Relaxed structures from a DFT study of N on Si's site near the interface of pseudomorphic Si0.75Ge0.25 on Si(001)

They can include metastable forms and reference structures, such as a clean host or a free molecule. Learned potentials proposed many of the starting structures, and made any amorphous part.

A periodic cell (Ge30NSi209, charge -1), relaxed in HSE06:
240
Lattice="12.174 0 0 0 12.174 0 0 0 32.9198" pbc="T T T"
Si 7.918 0.591 0.692
Si 11.566 1.846 0.698
Si 3.04 3.022 0.717
Si 6.683 4.28 0.694
Ge 10.345 5.463 0.722
Si 1.832 6.673 0.712
Si 5.473 7.917 0.71
Ge 9.124 9.127 0.718
Ge 0.634 10.297 0.695
Si 4.276 11.555 0.722
Ge 0.018 0.013 2.096
Si 3.665 1.202 2.089
Ge 7.315 2.434 2.093
Si 10.971 3.617 2.119
Si 2.408 4.838 2.069
Si 6.112 6.1 2.063
Si 9.756 7.298 2.13
Si 1.235 8.464 2.117
Si 4.866 9.725 2.098
Si 8.476 10.969 2.097
Ge 4.256 5.477 3.449
Si 1.873 0.59 3.48
Si 5.477 1.775 3.475
Si 9.17 3.006 3.499
Si 0.607 4.256 3.473
Si 7.92 6.692 3.451
Si 11.588 7.874 3.491
Si 3.048 9.113 3.474
Si 6.683 10.329 3.478
Ge 10.314 11.549 3.512
Si 7.314 8.492 4.817
Si 10.981 9.686 4.847
Si 2.476 10.947 4.835
Si 9.727 1.216 4.922
Ge 1.216 2.412 4.885
Ge 4.876 3.603 4.894
Ge 8.543 4.859 4.875
Si 0.011 6.056 4.875
Si 3.62 7.297 4.856
Si 6.1 12.152 4.854
Si 1.834 6.653 6.242
Ge 5.493 7.851 6.225
Ge 9.16 9.042 6.244
Ge 0.631 10.339 6.241
Si 4.273 11.581 6.211
Si 7.899 0.591 6.254
Si 11.545 1.8 6.298
Si 3.037 3.021 6.305
Si 6.719 4.22 6.284
Si 10.395 5.44 6.282
Si 3.664 1.185 7.628
Si 7.321 2.399 7.634
Si 2.441 4.85 7.648
Si 6.095 6.017 7.65
Si 1.217 8.464 7.603
Ge 4.894 9.754 7.621
Si 10.976 3.628 7.67
Si 9.755 7.212 7.678
Ge 8.541 10.922 7.671
Si 0.011 12.171 7.666
Si 1.849 0.596 9.01
Si 5.494 1.794 8.978
Si 9.141 2.991 9.015
Si 0.633 4.244 9.041
Si 4.277 5.403 9.013
Si 7.916 6.609 9.011
Ge 3.012 9.113 9.015
Ge 11.608 7.86 9.074
Si 6.706 10.276 9.067
Si 10.398 11.533 9.058
Si 9.76 1.182 10.39
Si 1.281 2.425 10.378
Si 4.897 3.579 10.373
Si 8.513 4.804 10.375
Ge 3.661 7.238 10.422
Si 2.376 10.948 10.394
Ge 6.123 12.152 10.405
Si 0.108 6.026 10.495
Ge 7.275 8.402 10.477
Si 10.961 9.717 10.454
Si 6.706 4.199 11.749
Si 7.977 0.586 11.795
Ge 11.621 1.781 11.77
Si 3.089 3.01 11.764
Ge 10.337 5.487 11.767
Si 9.127 9.115 11.81
Si 0.621 10.294 11.807
Ge 4.226 11.504 11.786
Si 1.933 6.599 11.931
Si 5.433 7.729 11.923
Si 3.648 1.194 13.141
Si 7.383 2.423 13.119
Ge 11.094 3.685 13.206
Si 9.594 7.279 13.175
Si 1.248 8.483 13.184
Ge 4.829 9.638 13.236
Si 8.525 10.936 13.17
Si 0.03 12.11 13.181
Si 2.838 4.807 13.273
Si 5.84 5.783 13.265
N 4.48 4.875 14.042
Si 1.847 0.578 14.525
Ge 5.504 1.848 14.511
Si 9.161 3.096 14.528
Si 0.846 4.321 14.543
Si 7.728 6.635 14.538
Ge 11.498 7.912 14.521
Si 10.353 11.547 14.523
Si 6.707 10.338 14.553
Si 3.001 9.042 14.666
Si 4.807 3.904 15.552
Ge 9.719 1.229 15.902
Ge 1.233 2.429 15.917
Si 8.52 4.9 15.901
Si 3.674 7.184 15.916
Si 7.252 8.506 15.922
Si 10.93 9.765 15.93
Si 2.425 10.947 15.907
Si 6.074 12.16 15.909
Ge 0.067 6.092 15.956
Si 3.119 3.208 17.15
Si 6.589 4.369 17.126
Si 7.859 0.626 17.284
Si 11.549 1.858 17.307
Si 10.334 5.495 17.278
Si 1.881 6.81 17.332
Si 5.392 7.985 17.272
Si 9.093 9.141 17.263
Si 0.59 10.386 17.278
Si 4.238 11.601 17.265
Si 3.677 1.333 18.543
Si 7.218 2.519 18.541
Si 12.162 0.033 18.642
Si 10.931 3.685 18.647
Si 2.428 4.931 18.617
Si 6.061 6.154 18.593
Si 9.73 7.333 18.634
Si 8.496 10.978 18.635
Si 1.188 8.584 18.672
Si 4.859 9.8 18.652
Si 1.845 0.689 19.939
Si 9.062 3.088 19.946
Si 5.463 1.877 19.972
Si 0.605 4.299 19.981
Si 4.256 5.518 19.98
Si 7.888 6.726 19.974
Si 11.538 7.96 20.011
Si 3.031 9.188 20.004
Si 6.679 10.394 20.013
Si 10.327 11.595 19.991
Si 9.695 1.262 21.323
Si 1.206 2.475 21.34
Si 4.857 3.695 21.346
Si 8.498 4.904 21.341
Si 12.164 6.122 21.348
Si 3.642 7.343 21.347
Si 7.288 8.551 21.349
Si 2.435 11.031 21.333
Si 6.079 0.056 21.351
Si 10.928 9.78 21.368
Si 7.899 0.648 22.718
Si 11.539 1.861 22.685
Si 3.031 3.079 22.707
Si 6.683 4.291 22.714
Si 10.334 5.504 22.701
Si 1.818 6.73 22.709
Si 5.466 7.943 22.713
Si 9.107 9.161 22.723
Si 0.602 10.4 22.696
Si 4.253 11.613 22.711
Si 12.151 0.039 24.063
Si 3.64 1.256 24.076
Si 7.295 2.469 24.081
Si 10.944 3.68 24.067
Si 2.424 4.902 24.072
Si 6.077 6.116 24.076
Si 9.728 7.328 24.071
Si 1.21 8.564 24.06
Si 4.859 9.775 24.068
Si 8.502 10.989 24.079
Si 1.809 0.64 25.429
Si 5.468 1.851 25.439
Si 9.125 3.066 25.439
Si 0.599 4.285 25.432
Si 4.252 5.501 25.436
Si 7.907 6.715 25.437
Si 11.559 7.94 25.427
Si 3.035 9.159 25.43
Si 6.68 10.373 25.44
Si 10.336 11.59 25.436
Si 6.073 0.022 26.803
Si 9.731 1.238 26.804
Si 1.208 2.46 26.8
Si 4.862 3.674 26.801
Si 8.514 4.887 26.803
Si 12.166 6.111 26.794
Si 3.643 7.329 26.792
Si 7.298 8.541 26.797
Si 10.949 9.76 26.796
Si 2.423 10.983 26.792
Si 7.903 0.621 28.163
Si 11.562 1.843 28.166
Si 3.039 3.059 28.163
Si 6.689 4.271 28.165
Si 10.343 5.49 28.161
Si 1.823 6.712 28.157
Si 5.473 7.923 28.155
Si 9.125 9.146 28.161
Si 0.605 10.362 28.158
Si 4.248 11.582 28.163
Si 0.002 0.011 29.523
Si 3.646 1.232 29.531
Si 7.294 2.442 29.53
Si 10.953 3.665 29.533
Si 2.433 4.885 29.523
Si 6.075 6.095 29.523
Si 9.73 7.312 29.52
Si 1.217 8.535 29.522
Si 4.867 9.746 29.515
Si 8.517 10.97 29.527
Si 1.827 0.611 30.894
Si 5.472 1.829 30.902
Si 9.124 3.042 30.89
Si 0.616 4.267 30.89
Si 4.255 5.482 30.897
Si 7.902 6.699 30.88
Si 11.563 7.91 30.875
Si 3.053 9.127 30.886
Si 6.689 10.352 30.885
Si 10.351 11.576 30.883
Si 8.494 4.867 32.238
Si 0.019 6.096 32.247
Si 7.274 8.515 32.242
Si 10.954 9.735 32.22
Si 2.477 10.958 32.242
Si 9.743 1.218 32.26
Si 1.22 2.437 32.257
Si 4.856 3.654 32.267
Si 3.65 7.304 32.268
Si 6.087 12.17 32.26

A periodic cell (Ge30NSi209, net moment 1 μB), relaxed in HSE06:
240
Lattice="12.174 0 0 0 12.174 0 0 0 32.9198" pbc="T T T"
Si 7.915 0.599 0.693
Si 11.563 1.854 0.699
Si 3.037 3.031 0.716
Si 6.68 4.288 0.694
Ge 10.344 5.474 0.723
Si 1.829 6.684 0.714
Si 5.469 7.927 0.712
Ge 9.121 9.136 0.721
Ge 0.63 10.307 0.697
Si 4.27 11.565 0.723
Ge 0.012 0.025 2.1
Si 3.657 1.215 2.092
Ge 7.311 2.444 2.094
Si 10.967 3.63 2.119
Si 2.404 4.849 2.069
Si 6.108 6.111 2.063
Si 9.754 7.311 2.133
Si 1.231 8.477 2.12
Si 4.859 9.738 2.1
Si 8.471 10.98 2.1
Ge 4.249 5.496 3.448
Si 1.862 0.613 3.486
Si 5.469 1.795 3.475
Si 9.163 3.025 3.498
Si 0.601 4.276 3.475
Si 7.914 6.71 3.45
Si 11.584 7.896 3.497
Si 3.041 9.137 3.48
Si 6.673 10.351 3.48
Ge 10.305 11.569 3.517
Si 7.303 8.513 4.812
Si 2.468 10.975 4.843
Si 6.089 0.003 4.859
Si 9.716 1.241 4.925
Ge 1.202 2.438 4.895
Ge 4.868 3.625 4.893
Ge 8.535 4.879 4.875
Si 0.004 6.076 4.878
Si 3.612 7.319 4.856
Si 10.977 9.712 4.855
Si 1.824 6.683 6.244
Ge 5.482 7.879 6.224
Ge 9.145 9.069 6.238
Si 4.262 11.618 6.222
Si 7.883 0.63 6.256
Si 11.524 1.834 6.309
Si 3.028 3.052 6.307
Si 6.707 4.25 6.284
Si 10.385 5.463 6.282
Ge 0.624 10.38 6.255
Si 3.656 1.228 7.643
Si 7.304 2.438 7.645
Si 2.429 4.88 7.65
Si 1.208 8.498 7.604
Ge 4.884 9.784 7.619
Si 0.007 0.045 7.686
Si 10.945 3.658 7.688
Si 6.08 6.047 7.651
Si 9.736 7.237 7.667
Ge 8.533 10.958 7.655
Si 1.845 0.662 9.039
Si 5.478 1.852 9.001
Si 9.101 3.042 9.048
Si 0.617 4.271 9.037
Si 4.262 5.442 9.019
Si 7.901 6.639 9.008
Ge 3.004 9.149 9.018
Ge 11.582 7.899 9.056
Si 6.7 10.324 9.05
Si 10.378 11.575 9.052
Ge 6.122 0.023 10.394
Si 9.74 1.218 10.393
Si 1.285 2.499 10.427
Si 4.873 3.639 10.41
Si 8.447 4.857 10.425
Ge 3.649 7.273 10.43
Ge 7.283 8.454 10.447
Si 10.945 9.755 10.437
Si 2.37 10.992 10.391
Si 0.066 6.056 10.46
Si 7.956 0.635 11.803
Ge 11.608 1.802 11.767
Si 6.622 4.29 11.845
Ge 10.318 5.509 11.76
Si 9.121 9.153 11.802
Si 0.604 10.334 11.785
Ge 4.22 11.58 11.771
Si 3.089 3.123 11.853
Si 1.875 6.635 11.888
Si 5.449 7.804 11.889
Si 7.35 2.473 13.135
Si 1.216 8.505 13.133
Si 3.625 1.246 13.154
Ge 11.038 3.685 13.193
Si 9.618 7.313 13.157
Ge 4.862 9.709 13.189
Si 8.521 10.975 13.165
Si 0.019 12.127 13.175
Si 2.72 4.953 13.355
Si 5.828 5.976 13.36
Si 1.855 0.529 14.521
Ge 5.461 1.947 14.52
Si 9.135 3.103 14.541
Si 0.774 4.276 14.538
N 4.271 5.474 14.541
Si 7.785 6.684 14.541
Ge 11.512 7.915 14.514
Si 3.037 8.983 14.546
Si 10.353 11.554 14.522
Si 6.706 10.396 14.553
Si 4.787 3.951 15.729
Si 3.743 7.026 15.72
Si 6.061 0.047 15.912
Ge 9.718 1.23 15.904
Ge 1.244 2.389 15.916
Si 8.507 4.908 15.907
Ge 0.023 6.053 15.932
Si 7.298 8.546 15.902
Si 10.942 9.762 15.919
Si 2.455 10.864 15.89
Si 3.107 3.124 17.212
Si 6.633 4.324 17.194
Si 1.929 6.658 17.226
Si 5.452 7.854 17.181
Si 4.25 11.555 17.249
Si 7.869 0.61 17.289
Si 11.559 1.825 17.306
Si 10.323 5.466 17.291
Si 9.124 9.133 17.27
Si 0.614 10.342 17.259
Si 3.678 1.253 18.573
Si 7.25 2.473 18.58
Si 10.942 3.651 18.65
Si 2.44 4.864 18.642
Si 6.092 6.105 18.622
Si 9.744 7.31 18.632
Si 1.267 8.503 18.582
Si 4.851 9.7 18.572
Si 8.508 10.955 18.632
Si 0.006 12.165 18.633
Si 1.844 0.64 19.956
Si 5.473 1.83 19.979
Si 9.09 3.051 19.969
Si 0.605 4.265 19.994
Si 4.27 5.483 19.99
Si 7.916 6.703 19.991
Si 11.599 7.904 19.958
Si 3.051 9.133 19.977
Si 6.676 10.318 19.962
Si 10.344 11.561 19.985
Si 9.72 1.22 21.331
Si 1.216 2.438 21.346
Si 4.868 3.654 21.35
Si 8.514 4.871 21.349
Si 3.655 7.309 21.348
Si 10.971 9.73 21.33
Si 2.446 10.976 21.322
Si 6.08 12.161 21.324
Si 0.004 6.093 21.35
Si 7.302 8.521 21.352
Si 7.905 0.596 22.697
Si 11.553 1.83 22.695
Si 3.04 3.049 22.71
Si 6.693 4.259 22.714
Si 10.347 5.479 22.706
Si 1.829 6.702 22.711
Si 5.478 7.913 22.714
Si 9.14 9.127 22.7
Si 0.617 10.36 22.691
Si 4.262 11.569 22.701
Si 12.169 0.004 24.061
Si 3.651 1.22 24.068
Si 7.302 2.425 24.066
Si 10.955 3.653 24.068
Si 2.433 4.874 24.074
Si 6.085 6.086 24.076
Si 9.739 7.303 24.07
Si 1.22 8.534 24.065
Si 4.869 9.744 24.069
Si 8.526 10.953 24.066
Si 1.821 0.613 25.428
Si 5.477 1.824 25.432
Si 9.129 3.038 25.43
Si 0.606 4.264 25.434
Si 4.259 5.479 25.437
Si 7.914 6.694 25.435
Si 11.566 7.918 25.429
Si 3.043 9.137 25.432
Si 6.698 10.347 25.43
Si 10.348 11.567 25.432
Si 9.74 1.218 26.799
Si 1.217 2.438 26.797
Si 4.869 3.65 26.796
Si 8.519 4.863 26.796
Si 12.172 6.091 26.796
Si 3.65 7.308 26.794
Si 7.306 8.521 26.796
Si 10.956 9.741 26.797
Si 2.433 10.963 26.794
Si 6.086 12.172 26.796
Si 7.91 0.609 28.16
Si 11.567 1.83 28.163
Si 3.045 3.045 28.161
Si 6.692 4.257 28.162
Si 10.345 5.475 28.158
Si 1.826 6.7 28.159
Si 5.478 7.911 28.155
Si 9.13 9.133 28.161
Si 0.61 10.35 28.158
Si 4.258 11.568 28.161
Si 0.005 0.002 29.523
Si 3.652 1.221 29.528
Si 7.299 2.431 29.528
Si 10.957 3.654 29.532
Si 2.437 4.874 29.522
Si 6.078 6.084 29.522
Si 9.732 7.301 29.519
Si 1.22 8.526 29.523
Si 4.871 9.736 29.517
Si 8.52 10.96 29.527
Si 1.829 0.609 30.892
Si 5.474 1.827 30.901
Si 9.125 3.04 30.89
Si 0.616 4.265 30.889
Si 4.256 5.48 30.896
Si 7.902 6.697 30.881
Si 11.563 7.907 30.875
Si 3.054 9.125 30.887
Si 6.69 10.351 30.886
Si 10.351 11.574 30.883
Si 8.495 4.867 32.239
Si 0.019 6.097 32.247
Si 7.274 8.516 32.243
Si 10.953 9.735 32.221
Si 2.475 10.96 32.243
Si 9.743 1.218 32.261
Si 1.22 2.437 32.256
Si 4.856 3.654 32.266
Si 3.649 7.304 32.269
Si 6.086 12.171 32.262

A periodic cell (Ge60NSi419, charge +1), relaxed in HSE06:
480
Lattice="12.174 12.174 0 -12.174 12.174 0 0 0 32.9198" pbc="T T T"
Si -0.611 1.854 0.694
Ge -1.832 5.472 0.718
Si 1.829 6.683 0.709
Si -6.705 7.927 0.709
Si 5.468 7.928 0.706
Ge -3.054 9.135 0.716
Ge 9.12 9.137 0.716
Ge 0.629 10.308 0.692
Si -7.902 11.564 0.719
Si 4.268 11.567 0.719
Si -4.259 12.773 0.688
Si 7.914 12.774 0.69
Si -0.611 14.03 0.694
Si -9.137 15.204 0.711
Si 3.036 15.205 0.714
Si -5.495 16.463 0.689
Si 6.68 16.462 0.692
Ge -1.83 17.652 0.718
Si 1.829 18.858 0.712
Ge 0.63 22.481 0.693
Ge 0.012 0.025 2.092
Si -1.207 3.628 2.113
Si 2.405 4.848 2.062
Si -6.066 6.11 2.058
Si 6.107 6.111 2.055
Si -2.422 7.309 2.124
Si 1.231 8.477 2.111
Si -7.314 9.738 2.095
Si 4.856 9.74 2.09
Si -3.704 10.98 2.092
Si 8.471 10.981 2.093
Ge 0.013 12.2 2.092
Si -8.515 13.389 2.082
Si 3.656 13.39 2.088
Ge -4.865 14.619 2.084
Ge 7.311 14.618 2.089
Si -1.206 15.808 2.109
Si 2.403 17.024 2.065
Si -2.42 19.488 2.127
Si 1.23 20.652 2.115
Ge 4.248 5.497 3.44
Si -4.26 6.709 3.444
Ge 4.248 17.671 3.442
Si -4.263 18.886 3.441
Si -3.01 3.024 3.493
Si 0.603 4.274 3.465
Si -0.591 7.893 3.481
Si -9.134 9.136 3.474
Si 3.04 9.137 3.47
Si -5.5 10.351 3.474
Si 6.669 10.354 3.466
Ge -1.87 11.57 3.505
Ge 10.305 11.569 3.508
Si -10.309 12.785 3.473
Si 1.86 12.788 3.48
Si -6.705 13.969 3.465
Si 5.469 13.97 3.469
Si -3.011 15.204 3.482
Si 0.6 16.452 3.468
Si -0.592 20.072 3.491
Si 3.611 7.32 4.845
Si -4.87 8.512 4.804
Si 7.296 8.517 4.795
Si -1.198 9.707 4.834
Si -9.707 10.976 4.832
Si 2.468 10.974 4.832
Si -6.087 12.178 4.848
Si 6.089 12.176 4.847
Si 3.61 19.493 4.848
Si -1.198 21.889 4.849
Ge 1.208 2.434 4.878
Ge -3.637 4.879 4.866
Si 0.007 6.076 4.863
Si -2.457 13.421 4.903
Si 9.718 13.412 4.918
Ge 1.2 14.614 4.886
Ge -7.307 15.799 4.882
Ge 4.868 15.801 4.885
Ge -3.643 17.054 4.86
Si 0.001 18.252 4.869
Si 1.824 6.683 6.232
Ge -6.692 7.88 6.213
Ge 5.48 7.883 6.211
Ge -3.024 9.07 6.223
Ge 0.619 10.37 6.231
Si -7.915 11.618 6.21
Si 4.263 11.618 6.209
Si -4.289 12.817 6.233
Si 7.881 12.802 6.248
Si 1.821 18.857 6.234
Ge -3.042 21.25 6.218
Ge 0.625 22.557 6.246
Si -0.638 1.827 6.29
Si 3.029 3.049 6.295
Si -1.783 5.464 6.267
Si -0.656 14.009 6.294
Si 3.027 15.227 6.296
Si -5.469 16.425 6.271
Si 6.708 16.425 6.273
Si -1.797 17.638 6.268
Si 2.43 4.879 7.633
Si 1.21 8.497 7.591
Ge -7.294 9.785 7.605
Ge 4.887 9.787 7.608
Ge -3.633 10.974 7.62
Ge 8.531 10.957 7.649
Si -8.521 13.401 7.633
Si 3.658 13.402 7.628
Si -4.874 14.615 7.633
Si 7.306 14.613 7.631
Si 2.425 17.054 7.637
Si -6.097 18.223 7.633
Si 6.083 18.223 7.638
Si -2.46 19.418 7.637
Si 1.206 20.674 7.591
Si 0.009 0.047 7.681
Si -1.208 3.653 7.659
Si -2.427 7.238 7.652
Si -0.003 12.206 7.652
Si -1.241 15.833 7.673
Si 0.626 4.272 9.024
Si 4.261 5.442 9
Si -4.263 6.645 8.987
Ge -0.583 7.901 9.05
Ge 3.005 9.153 9.002
Si 6.696 10.324 9.049
Si -5.462 10.352 9.006
Si -1.798 11.576 9.032
Si 10.377 11.575 9.044
Si -10.326 12.836 9.038
Si 1.833 12.81 8.994
Si -6.699 14.024 8.988
Si 5.479 14.029 8.989
Si -3.083 15.216 9.043
Si 9.129 15.205 9.007
Si 0.606 16.442 9.014
Si 4.261 17.617 9.002
Si -4.283 18.813 8.995
Ge -0.623 20.089 9.012
Ge 3.002 21.32 9.009
Si 1.282 2.505 10.424
Si -3.678 4.843 10.365
Ge 3.655 7.274 10.407
Ge 7.288 8.449 10.442
Ge -4.861 8.501 10.385
Si -1.221 9.764 10.422
Si -9.808 10.987 10.386
Si 2.376 10.994 10.376
Ge -6.059 12.197 10.382
Ge 6.127 12.204 10.388
Si -2.444 13.385 10.379
Si 9.741 13.393 10.38
Si 1.256 14.63 10.367
Si -7.308 15.814 10.389
Si 4.873 15.818 10.394
Si -3.742 17.037 10.418
Si 0.015 18.249 10.396
Ge 3.651 19.443 10.421
Si -1.232 21.929 10.425
Si 0.079 6.053 10.451
Ge -1.842 5.516 11.748
Ge -1.869 17.677 11.748
Ge -0.569 1.803 11.759
Si 3.101 3.116 11.847
Si -6.679 7.874 11.804
Si -3.04 9.166 11.787
Si 9.123 9.152 11.797
Si 0.609 10.346 11.77
Ge -7.958 11.574 11.764
Ge 4.223 11.587 11.761
Si -4.225 12.8 11.79
Si 7.963 12.809 11.8
Ge -0.58 13.966 11.752
Si 3.049 15.227 11.767
Si -5.57 16.444 11.838
Si 6.697 16.435 11.763
Si 1.797 18.841 11.804
Si 0.596 22.509 11.781
Si 1.892 6.659 11.879
Si 5.436 7.815 11.881
Si -2.479 7.345 13.147
Si 1.239 8.528 13.123
Si -8.568 13.412 13.149
Si -4.851 14.627 13.127
Si 7.363 14.645 13.134
Si -2.56 19.481 13.146
Si 1.2 20.683 13.133
Ge -1.133 3.691 13.18
Ge -7.313 9.711 13.191
Ge 4.881 9.723 13.182
Si -3.652 10.976 13.16
Si 8.53 10.972 13.161
Si 0.018 12.128 13.169
Si 3.627 13.416 13.156
Ge -1.218 15.828 13.183
Si 2.448 17.034 13.156
Si 6.096 18.239 13.165
Si 0.009 24.306 13.17
Si 2.713 4.957 13.361
Si 5.827 5.98 13.365
Si -3.026 3.103 14.544
N 4.266 5.48 14.538
Si -4.276 6.727 14.532
Ge -0.618 7.948 14.512
Si 3.056 9 14.525
Si -1.821 11.556 14.518
Si 10.353 11.555 14.525
Si -10.349 12.747 14.522
Si 1.856 12.692 14.518
Ge 5.503 14.012 14.528
Ge -6.734 14.106 14.504
Si -3.085 15.248 14.541
Si 0.656 16.405 14.528
Si 4.263 17.652 14.53
Ge -0.676 20.089 14.518
Si 0.756 4.295 14.56
Si -5.469 10.408 14.55
Si 6.734 10.357 14.556
Si -4.375 18.841 14.56
Si 2.992 21.271 14.556
Si 3.745 7.034 15.712
Si -7.391 16.119 15.721
Ge 1.222 2.412 15.926
Si -3.662 4.907 15.907
Ge 0.009 6.075 15.937
Si 7.318 8.525 15.909
Si -4.875 8.56 15.901
Si -1.229 9.773 15.924
Si -9.749 10.941 15.901
Si 2.46 10.86 15.901
Si -6.118 12.225 15.922
Si 6.089 12.152 15.923
Ge -2.457 13.395 15.91
Ge 9.719 13.402 15.91
Ge 1.246 14.55 15.916
Si 4.876 15.856 15.922
Si -3.659 17.063 15.913
Ge 0.02 18.227 15.929
Si 3.654 19.468 15.907
Si -1.234 21.939 15.925
Si 3.086 3.138 17.22
Si 1.922 6.645 17.23
Si 5.474 7.838 17.189
Si -5.537 16.509 17.199
Si -0.625 1.83 17.322
Si -1.857 5.469 17.301
Si -6.695 7.93 17.26
Si -3.051 9.14 17.273
Si 0.615 10.344 17.267
Si 4.256 11.538 17.261
Si -7.929 11.571 17.261
Si -4.305 12.783 17.296
Si 7.88 12.772 17.304
Si -0.613 13.993 17.311
Si 3.082 15.217 17.297
Si 6.7 16.454 17.276
Si -1.846 17.637 17.299
Si 1.863 18.872 17.307
Si -3.041 21.303 17.285
Si 0.603 22.529 17.275
Si -6.086 6.105 18.634
Si 6.091 6.099 18.642
Si -2.436 7.314 18.638
Si 1.273 8.506 18.584
Si -7.308 9.75 18.63
Si 4.845 9.685 18.58
Si 8.514 10.947 18.647
Si -3.667 10.957 18.644
Si 0.006 12.162 18.646
Si 12.172 12.172 18.649
Si -8.491 13.441 18.581
Si 3.662 13.373 18.636
Si -4.929 14.644 18.584
Si 7.295 14.618 18.64
Si -2.43 19.478 18.644
Si 1.223 20.705 18.64
Si -1.233 3.656 18.663
Si 2.441 4.869 18.662
Si -1.227 15.821 18.654
Si 2.444 17.035 18.655
Si 0.602 4.266 20.008
Si 4.269 5.483 20.008
Si -4.262 6.704 20.001
Si -0.575 7.899 19.959
Si -9.128 9.144 19.998
Si 3.05 9.125 19.991
Si -5.486 10.347 20.003
Si 6.676 10.309 19.968
Si -1.83 11.56 19.994
Si 10.344 11.56 20.006
Si -10.331 12.822 19.962
Si 1.83 12.783 19.999
Si -6.701 14.012 19.993
Si 5.477 13.993 20.002
Si -3.084 15.229 19.97
Si 9.116 15.214 20.013
Si 0.607 16.436 20.005
Si 4.27 17.657 20.005
Si -4.256 18.875 20.004
Si -0.602 20.088 20
Si -1.201 9.727 21.335
Si -9.728 10.986 21.338
Si 6.08 12.149 21.34
Si -2.456 13.397 21.337
Si 1.218 2.439 21.358
Si -3.659 4.874 21.363
Si 0.002 6.094 21.36
Si 3.653 7.307 21.364
Si -4.872 8.524 21.365
Si 7.3 8.519 21.364
Si 2.439 10.954 21.353
Si -6.088 12.181 21.353
Si 9.733 13.386 21.365
Si 1.215 14.608 21.359
Si -7.304 15.83 21.366
Si 4.869 15.824 21.361
Si -3.658 17.043 21.358
Si 0.003 18.263 21.364
Si 3.654 19.486 21.359
Si -1.216 21.912 21.363
Si -0.61 1.826 22.719
Si 3.04 3.049 22.723
Si -1.827 5.481 22.718
Si 1.826 6.7 22.724
Si -6.697 7.915 22.724
Si 5.478 7.912 22.727
Si -3.031 9.125 22.708
Si 9.13 9.13 22.722
Si 0.609 10.347 22.711
Si -7.912 11.576 22.717
Si 4.261 11.562 22.717
Si -4.263 12.782 22.716
Si 7.904 12.764 22.713
Si -0.624 14.005 22.704
Si 3.04 15.221 22.72
Si -5.478 16.435 22.726
Si 6.693 16.432 22.724
Si -1.828 17.652 22.717
Si 1.829 18.876 22.721
Si 0.617 22.539 22.706
Si 0 0.003 24.081
Si -1.218 3.654 24.079
Si 2.432 4.873 24.084
Si 6.086 6.086 24.087
Si -2.435 7.304 24.081
Si 1.215 8.526 24.082
Si -7.304 9.745 24.078
Si 4.869 9.74 24.084
Si -3.645 10.954 24.072
Si 8.521 10.953 24.086
Si -0.009 12.177 24.067
Si -8.523 13.397 24.082
Si 3.65 13.391 24.077
Si -4.868 14.606 24.082
Si 7.3 14.597 24.074
Si -1.22 15.826 24.079
Si 2.434 17.047 24.081
Si 6.084 18.26 24.084
Si -2.437 19.476 24.08
Si 1.221 20.709 24.073
Si 0.606 4.263 25.444
Si 4.259 5.479 25.445
Si -4.261 6.693 25.442
Si -0.611 7.914 25.443
Si -9.13 9.137 25.44
Si 3.041 9.134 25.442
Si -5.474 10.347 25.436
Si 6.694 10.346 25.446
Si -1.826 11.567 25.44
Si 10.348 11.567 25.444
Si -10.349 12.787 25.443
Si 1.819 12.786 25.433
Si -6.696 14 25.443
Si 5.475 13.997 25.44
Si -3.044 15.216 25.443
Si 9.128 15.211 25.436
Si 0.607 16.438 25.44
Si 4.259 17.652 25.443
Si -4.26 18.868 25.445
Si -0.607 20.093 25.436
Si 1.217 2.439 26.806
Si -3.656 4.863 26.8
Si -0.003 6.088 26.806
Si 3.649 7.307 26.802
Si -4.868 8.521 26.8
Si 7.305 8.52 26.805
Si -1.219 9.741 26.803
Si -9.739 10.961 26.803
Si 2.431 10.963 26.799
Si -6.086 12.172 26.801
Si 6.083 12.173 26.804
Si -2.434 13.392 26.806
Si 9.739 13.392 26.807
Si 1.216 14.612 26.801
Si -7.305 15.825 26.804
Si 4.868 15.824 26.801
Si -3.654 17.04 26.806
Si -0.001 18.266 26.801
Si 3.651 19.482 26.799
Si -1.217 21.914 26.804
Si -0.608 1.83 28.169
Si 3.045 3.045 28.167
Si -1.832 5.472 28.164
Si 1.825 6.699 28.165
Si -6.696 7.911 28.158
Si 5.477 7.91 28.161
Si -3.045 9.133 28.165
Si 9.13 9.133 28.167
Si 0.609 10.35 28.163
Si -7.913 11.567 28.166
Si 4.255 11.568 28.166
Si -4.264 12.783 28.165
Si 7.908 12.783 28.165
Si -0.607 14.004 28.167
Si 3.044 15.219 28.164
Si -5.482 16.432 28.168
Si 6.691 16.431 28.165
Si -1.828 17.651 28.163
Si 1.827 18.874 28.162
Si 0.611 22.524 28.163
Si -1.219 3.653 29.535
Si 2.436 4.873 29.525
Si 6.078 6.084 29.525
Si -2.443 7.3 29.52
Si 1.219 8.526 29.526
Si -7.302 9.735 29.519
Si 4.87 9.737 29.519
Si -3.654 10.96 29.528
Si 8.52 10.961 29.529
Si -12.169 12.175 29.526
Si 0.005 12.177 29.525
Si -8.521 13.394 29.53
Si 3.651 13.396 29.53
Si -4.875 14.605 29.531
Si 7.297 14.605 29.53
Si -1.217 15.829 29.533
Si 2.436 17.048 29.523
Si 6.078 18.258 29.523
Si -2.441 19.476 29.522
Si 1.221 20.699 29.526
Si 0.615 4.264 30.89
Si 4.255 5.48 30.897
Si -4.273 6.696 30.881
Si -0.612 7.907 30.875
Si -9.12 9.125 30.887
Si 3.053 9.126 30.887
Si -5.484 10.349 30.886
Si 6.689 10.351 30.887
Si -1.823 11.574 30.883
Si 10.351 11.574 30.884
Si -10.345 12.782 30.893
Si 1.827 12.784 30.892
Si -6.7 14.001 30.901
Si 5.473 14.002 30.901
Si -3.049 15.215 30.89
Si 9.123 15.213 30.891
Si 0.616 16.439 30.889
Si 4.255 17.654 30.897
Si -4.272 18.872 30.881
Si -0.61 20.082 30.875
Si -3.681 4.866 32.236
Si 0.018 6.096 32.245
Si -4.901 8.515 32.241
Si 7.273 8.517 32.241
Si -1.222 9.735 32.218
Si -9.698 10.959 32.241
Si 2.474 10.961 32.239
Si -3.679 17.042 32.237
Si 0.02 18.273 32.244
Si -1.221 21.909 32.219
Si 1.219 2.437 32.254
Si 3.649 7.305 32.266
Si -6.088 12.17 32.258
Si 6.085 12.172 32.26
Si -2.431 13.393 32.258
Si 9.742 13.392 32.259
Si 1.22 14.612 32.254
Si -7.318 15.828 32.263
Si 4.855 15.828 32.265
Si 3.649 19.478 32.268
